CsYSnS4 [P-1] | HSEsol | static dielectric constant κ: 10.2
orthorhombic Rb3Bi2SbF12 [Pna2_1] | r2SCAN | static dielectric constant κ: 13.3
cubic Ta3Rh3Sb4 [I-43d] | r2SCAN | static dielectric constant κ: 100.7
rhombohedral KNa2AlF6 [R3] | r2SCAN | static dielectric constant κ: 6.7
La2CuSbSe4S [Pnma] | r2SCAN+rVV10 | static dielectric constant κ: 42.1
rhombohedral LiAl4O5(OH)3 [R3m] | r2SCAN | static dielectric constant κ: 14.1
KBaTiTaO6 [R3m] | r2SCAN | static dielectric constant κ: 71.7
monoclinic InGa3O6 [Cm] | r2SCAN | static dielectric constant κ: 13.9
PbLa4Ti4O15 [P-3c1] | r2SCAN | static dielectric constant κ: 114.9
monoclinic Na3LiBe2F8 [P2_1/c] | r2SCAN | static dielectric constant κ: 6.0
InAlS3 [P61] | r2SCAN | static dielectric constant κ: 9.0
triclinic Mn6Ti5Ge7O30 [P-1] | r2SCAN+U, with HSE06's ε∞ | static dielectric constant κ: 26.2
tetragonal Ge3SiS8 [I-4] | r2SCAN | static dielectric constant κ: 6.0
monoclinic SmAcBe2O5 [C2] | r2SCAN | static dielectric constant κ: 33.1
orthorhombic bismuth tantalate [Pnna] | r2SCANh | static dielectric constant κ: 53.7 [measured: BiTaO4 (phase not stated): static permittivity 43.5 (ceramic, microwave frequency)]
orthorhombic Rb2HfO3 [Pnma] | r2SCAN0 | static dielectric constant κ: 5.9
Ga3P4H3 [Cmc21] | HSEsol | static dielectric constant κ: 8.9
rhombohedral PrNdW2N6 [R3] | r2SCANh | static dielectric constant κ: 65.8